Within r2SCAN+rVV10, one Re atom on free-standing single-layer h-BN from which one hexagonal ring of six atoms is removed (as adsorbed) (remark: this method missed its lab check) is found to have a distance from the sheet's mid-plane of 0.00 Å.
Within LC-ωPBE-D3(BJ)/SMD//B3LYP-D4, the aqueous SiF<sub>3</sub>-SnH<sub>3</sub> + F⁻ reaction (Si–Sn cleavage, SiGeSn cluster model) (plus 3 explicit H2O, etchant conc. 1 M, proceeding associatively on a path other than the lowest found) (remark: this method missed its lab check; rough, as a constrained structure stands in for a saddle) is found to have a Gibbs energy barrier at 25 °C (largest rise from the reactants or any minimum reached first) of 44.6 kJ/mol.
wurtzite GaN with 41.7% Sc on the cation sublattice (stress-free, Ga<sub>28</sub>Sc<sub>20</sub>N<sub>48</sub> SQS supercell, one configuration) was studied in HSE (remark: not checked against measurements), where its electromechanical coupling kt² equals 12.4 %.
BaAg5 (P6/mmm) ((11-20) top surface, current along [0001], single crystal with fully diffuse surfaces) was studied in r2SCAN + a Boltzmann size-effect model (remark: not checked against measurements; its bulk resistivity comes from a calculation that missed its lab check), where its square-wire resistivity at 295 K (5 nm wide) equals 24.7 μΩ cm, its square-wire resistivity at 295 K (10 nm wide) equals 18.2 μΩ cm and its square-wire resistivity at 295 K (20 nm wide) equals 15.2 μΩ cm.
Within B3LYP-D4/C-PCM, the third transition state in the aqueous cleavage of the Si-C bond of Si(OH)3-C(SiH3)3 (a cluster model of SiC or SiCO) by HF (3 further explicit waters, etchant at 1 mol/L, associative path; at this point: 3 H transfers) is found to have a Si-C distance (bond to the leaving group) of 4.888 Å and a magnitude of the imaginary frequency of 114 cm-1.
An O atom (bonded to 2 In, 1 Ga and 1 Zn; 3.81 Å from the defect) at an O vacancy (charge +2; the missing O was bonded to 2 In and 2 Zn; nearest metals In at 2.4 Å, Zn at 2.4 Å, Zn at 2.5 Å, In at 2.7 Å and Ga at 3.4 Å) in amorphous InGaZnO<sub>4</sub> with a low mass density of 5.24 g cm⁻³ was studied in r²SCAN (remark: not checked against measurements; a learned potential made the glass; without the cell's charged background, about 0.2 eV higher per unit of positive charge; with the core hole its sign may differ), where its initial-state O 1s binding-energy shift (relative to its element's mean in the defect-free film) equals -0.05 eV and its initial-state O 1s binding-energy shift (relative to the same atom without the defect) equals 0.20 eV.
Within LAK on r2SCAN geometries, a Zn atom (bonded to 5 O; 3.43 Å from the defect) at interstitial H (charge +1; as a hydroxyl; nearest metals Ga at 2.4 Å, In at 2.4 Å, Zn at 2.5 Å, Ga at 2.6 Å and Ga at 2.9 Å) in amorphous phase of In-Ga-Zn-O with 2:3:1 cation stoichiometry (remark: such values missed their lab check; a learned potential made the glass) is found to have a quadrupole coupling C_Q of ⁶⁷Zn of 20.1 MHz.
Within rev-vdW-DF2//r2SCAN+rVV10, NH3 adsorbed on fluorinated bixbyite Y2O3(111), with 9.3 F per nm² (coverage 0.52 per nm², intact) (remark: not checked against measurements; one of several forms of this termination) is found to have an adsorption energy (negative if bound) of -0.92 eV.
An O atom (in C3H9HfO3; bonded to C and Hf; accepting an H bond from O; one of 2 alike) of reacted Hf(OMe)4 (split into C3H9HfO3 (on O and Si) and CH3O (on Si)) on dried amorphous SiO<sub>2</sub> surface with strained, exposed Si and a free OH density of 1.4 nm⁻² (coverage = 0.69/nm2) was studied in r2SCAN+rVV10 (remark: one small patch, and a learned potential made the glass; the surface is metastable, as it has a lower form; other products may be lower), where its bond length O-C equals 1.40 Å, its bond length O-Hf equals 1.99 Å, its hydrogen-bond length from H to its acceptor (accepted from O) equals 1.79 Å and its height above the adsorbate-free surface's top heavy atom equals -0.4 Å.
SiI<sub>3</sub>N(CH<sub>3</sub>)<sub>2</sub> adsorbed on the Si-terminated Mo<sub>3</sub>Si(110) surface was studied in r2SCAN+rVV10//rev-vdW-DF2 (remark: the same calculation in rev-vdW-DF2 missed its lab check; an adsorbate has partly split), where its adsorption energy (negative if bound) equals -1.40 eV and its formation energy (against CH4(g), NH3(g), SiH4(g), HI(g) and H2(g)) equals -1.93 eV.
Within r2SCAN + SOC, YAu (Cmcm) (r2SCAN structure, axes a < c < b) is found to have a product ρλ of resistivity and mean free path (constant mean free path, along a) of 14.4 ×10⁻¹⁶ Ω m², a product ρλ of resistivity and mean free path (constant mean free path, along b) of 21.5 ×10⁻¹⁶ Ω m², a product ρλ of resistivity and mean free path (constant mean free path, along c) of 19.6 ×10⁻¹⁶ Ω m² and a product ρλ of resistivity and mean free path (constant mean free path, from the conductivity's mean over directions) of 18.0 ×10⁻¹⁶ Ω m².
The reaction Ru(C6H6)(chd) → C12H13Ru* + H* (by C-H scission; Ru(C6H6)(chd) = (benzene)(1,3-cyclohexadiene)ruthenium) at a full inhibitor layer of aniline (bound by aniline → C6H6N* + ½ H2; 1.9 per nm²), less one molecule per cell, on bare (0001) face of ruthenium (1.57 nm² supercell, gas pressure 10 Pa) was studied in transition-state theory on rev-vdW-DF2//r2SCAN+rVV10 (remark: not checked against measurements; an unconfirmed saddle; assumes that the H is carried off; with estimated vibrations), where its log10 of the net rate per site in s⁻¹, ignoring competing reactions (150 °C) equals 4.2, its log10 of the net rate per site in s⁻¹, ignoring competing reactions (250 °C) equals 4.2 and its log10 of the net rate per site in s⁻¹, ignoring competing reactions (350 °C) equals 4.1.
the gas-phase dissociative ionization e⁻ + SiF3(OiPr) → SiF3 + OiPr⁺ (rearranged) + 2 e⁻ was studied in PBE0-D3(BJ)//ωB97X-D3(BJ) (remark: not checked against measurements), where its thermochemical threshold energy at 0 K equals 10.84 eV.
Within ωB97M-V/SMD//B3LYP-D4, the aqueous-phase hydrolysis of the B-O linkage by water in the B(OH)<sub>2</sub>-OB(OH)<sub>2</sub> cluster representing B<sub>2</sub>O<sub>3</sub> (microsolvated by 3 additional waters, in pure water, associative channel) (remark: this method missed its lab check; the change with temperature is unreliable) is found to have a Gibbs energy barrier at 80 °C (largest rise from the reactants or any minimum reached first) of 57.9 kJ/mol, a log10 of the Eyring rate per bond in s⁻¹ (80 °C, in pure water) of 4.3, a Gibbs energy barrier at 160 °C (largest rise from the reactants or any minimum reached first) of 71.9 kJ/mol and a log10 of the Eyring rate per bond in s⁻¹ (160 °C, in pure water) of 4.3.
The reaction H* + H* → H2(g) (recombinative desorption) at two bonded surface atoms (Ga-H and As-H) on otherwise clean Al0.5Ga0.5As(110) (1.36 nm² cell) was studied in r2SCAN+rVV10 (remark: not checked against measurements; one random arrangement of the alloy), where its reaction energy (to the separated products) equals 0.16 eV, its reaction energy (to the adsorbed products, before desorption) equals 0.08 eV and its desorption energy of the gaseous product equals 0.08 eV.
an isolated B⁰–Ga⁰ atom pair (lowest-energy state found, with respect to the isolated atoms) was studied in scalar-relativistic CCSD(T) (remark: not checked against measurements), where its interaction energy (0.1 Å apart) equals 10847.8 eV, its interaction energy (0.125 Å apart) equals 7528.3 eV, its interaction energy (0.15 Å apart) equals 5448.7 eV, its interaction energy (0.2 Å apart) equals 3090.2 eV, its interaction energy (0.25 Å apart) equals 1906.1 eV and its interaction energy (0.3 Å apart) equals 1263.0 eV.
the decomposition of adsorbed SiCl<sub>2</sub>OC(CH<sub>3</sub>)(CHC(CH<sub>3</sub>)(O)) to adsorbed acetylacetonate and adsorbed SiCl<sub>2</sub> on the ruthenium/silicon-terminated (110) face of RuSi in the CsCl structure (acac: acetylacetonate) was studied in r2SCAN+rVV10//rev-vdW-DF2 (remark: the same calculation in rev-vdW-DF2 missed its lab check), where its activation barrier from the adsorbed reactant equals 1.23 eV.
gaseous GeMe3(SiH3) (name: trimethyl(silyl)germane) was studied in ωB97M-V//ωB97X-D3(BJ), where its Si 3p share of the orbital emptied by vertical ionization equals 35 %, its Ge 4p share of the orbital emptied by vertical ionization equals 27 %, its C 2p share of the orbital emptied by vertical ionization equals 17 %, its H 1s share of the orbital emptied by vertical ionization equals 15 % and its root-mean-square radius of the orbital emptied by vertical ionization equals 2.0 Å.
Within DD-r2SCAN, a Mn atom occupying a Ti lattice site (Mn<sub>Ti</sub>) in anatase titanium dioxide (I4<sub>1</sub>/amd) (most favourable atomic arrangement for each defect charge) (remark: not checked against measurements) is found to have a transition level above valence band (-1/-2) of 3.35 eV, a pressure coefficient of the transition level's height above the valence band (-1/-2) of 36 meV/GPa and a pressure coefficient of the transition level's depth below the conduction band (-1/-2) of -38 meV/GPa.
Within ωB97M-V/SMD//B3LYP-D4 with no outer waters, the aqueous equilibrium [VO2(OH)2]⁻ + C2H4O2 ⇌ [VO2(C2H3O2)(OH)]⁻ + H2O (ligand, in any protonation state: acetate) (remark: not checked against measurements, and ωB97M-V/SMD's mean absolute error on binding constants is 8.1 log units) is found to have a log10 of the equilibrium constant at 25 °C of 0.0 and a standard Gibbs energy of reaction at 25 °C of 0.2 kJ/mol.
ZrO<sub>2</sub> in the tetragonal P42/nmc structure with Zn replacing 3.12% of the cations, charge-balanced by vacancies on 1.56% of the O sites (polar-phase (111) in-plane lattice, ε<sub>∥</sub> = 0%, this phase in its lowest-energy epitaxial orientation, single quasirandom Zr<sub>31</sub>ZnO<sub>63</sub> supercell) was studied in LDA (remark: not checked against measurements), where its mean optical permittivity equals 5.53.
Within ωB97M-V//ωB97X-D3(BJ), the gas-phase ion-pair formation e⁻ + SnH(NMe2) → Sn(NMe2)⁺ + H⁻ + e⁻ (remark: not checked against measurements) is found to have a thermochemical threshold energy at 0 K of 8.28 eV.
Within rev-vdW-DF2, CO adsorbed on Si-terminated IrSi(011) (axes b < a < c) is found to have a shortest bond from adsorbate C to surface Ir of 2.01 Å and a C-O bond length within the adsorbate of 1.18 Å.
The initial uptake of tetrakis(dimethylamido)hafnium after the inhibitor bis(dimethylamino)dimethylsilane (100 Pa; a full layer wherever it stays) on clean Co(0001) vs. amorphous HfO<sub>2</sub> with 6.7 OH/nm² (p<sub>precursor</sub> = 10 Pa) was studied in transition-state theory on rev-vdW-DF2//r2SCAN+rVV10 (no better than guessing on published processes) (remark: this method missed its lab check on sticking probabilities; first steps on ideal surfaces, not a film's selectivity; one patch of a glass that a learned potential made; the limits are for a further step that takes 1 s or no time; this approach missed its lab check on selectivity; uptake on Co(0001) may be too high; uptake on HfO2 is rough), where its lower limit of log10 of the uptake rate on Co(0001) over that on HfO2 (150 °C) equals 12.3 and its upper limit of log10 of the uptake rate on Co(0001) over that on HfO2 (150 °C) equals 19.9.
Within HSE06 on r2SCAN+rVV10 geometries, the 180° domain wall parallel to (10-10) in Al<sub>0.833</sub>Mg<sub>0.111</sub>Ta<sub>0.056</sub>N (wurtzite, P6_3mc) (IDB* zigzag wall, one random alloy configuration, 216-site supercell) (remark: not checked against measurements) is found to have a wall energy of 218 mJ/m² and a mean barrier for the wall to move one step, held flat of 367 mJ/m².
rutile TiO<sub>2</sub> with 1 Ti replaced by Ge in a supercell of 16 formula units (stress-free, space group Fmmm, the ideal rutile cell's axes a ≤ b, single domain at 0 K and fixed strain) was studied in LDA (remark: the same calculation in r2SCAN+rVV10 missed its lab check; undoped rutile TiO2 comes out much too soft), where its permittivity between fields of ±1 MV/cm (along c) equals 201, its polarization induced by 1 MV/cm (along c) equals 17.68 μC/cm² and its energy density stored at 1 MV/cm (along c) equals 8.21 J/cm³.
Within ωB97M-V//ωB97X-D3(BJ), the gas-phase DEA channel La(OH)<sub>3</sub> + e⁻ → La(OH)<sub>2</sub> + OH⁻ (remark: not checked against measurements) is found to have a thermochemical threshold energy at 0 K of 3.56 eV.
Within transition-state theory on optB88-vdW//r2SCAN+rVV10, the reaction [C2H3O2]* + Zr(NMe2)4 → NMe2* + [C2H3O2]Zr(NMe2)3* (Zr(NMe2)4 = tetrakis(dimethylamido)zirconium) at a full inhibitor layer of acetic acid (bound by AcOH + OH* → C2H3O2* + H2O; 4.5 per nm²), less one molecule per cell, on hydroxylated m-ZrO<sub>2</sub>(-111) with 4.5 bridging OH/nm² (1.33 nm² supercell, gas pressure 10 Pa) (remark: not checked against measurements; from a constrained structure, not a true saddle; the constraint may raise the top; with estimated vibrations) is found to have a log10 of the rate constant of the reaction from the adsorbed state in s⁻¹ (250 °C) of 0.8.
An O atom (of a hydroxyl; neighbours Ga at 1.88 Å (which has 5 O), Zn at 2.20 Å (5 O); H at 0.964 Å; 0.96 Å from the defect) at interstitial H (charge -1; as a hydroxyl; nearest metals Ga at 2.6 Å, Zn at 2.7 Å, Ga at 3.1 Å, Ga at 3.2 Å and Ga at 3.3 Å) in amorphous Ga-Zn oxide (Ga:Zn = 5:1) was studied in r2SCAN ΔSCF (remark: a learned potential made the glass; metals trap two of the electrons, and in HSE06 such forms are almost never as stable as charge +1; includes a lasting rearrangement of the glass; without the cell's charged background, about 0.2 eV higher per unit of positive charge), where its core-level O 1s binding-energy shift (relative to its element's mean in the defect-free film) equals -0.14 eV.
The reaction PH3(g) → PH2* + H* (dissociative adsorption; PH2 goes to the Si atom and H to the Sb atom) at the two atoms of one dimer (bare Si and bare Sb) on clean Si(001)-2×1 (2.36 nm² cell) was studied in RPBE//r2SCAN+rVV10 (remark: not checked against measurements; the adsorbed state is at another site), where its adsorption energy before reaction (negative if bound) equals -0.63 eV.
Within ωB97M-V/SMD//B3LYP-D4 with no outer waters, aqueous [FeCl(OH)(H2O)4]⁺ (octahedral, sextet) is found to have an intrinsic atomic orbital charge on Fe of 1.83 e, an intrinsic atomic orbital charge on the Cl ligand of -0.67 e, a mean intrinsic atomic orbital charge per water ligand of 0.10 e, an intrinsic atomic orbital charge on the hydroxide ligand of -0.58 e, an intrinsic atomic orbital charge on the most positive H of 0.441 e and a spin population on Fe of 4.26.
Within HISS, an O vacancy near the interface of amorphous Al2O3 on amorphous InGaZnO4 (4.3 Å into the amorphous Al2O3 from interface 1, at a site bonded to 4 Al) (remark: one site in one model; one charge is only metastable; the same calculation in HSE06 missed its lab check) is found to have a transition level above valence band of amorphous InGaZnO4 (+1/0) of 4.75 eV.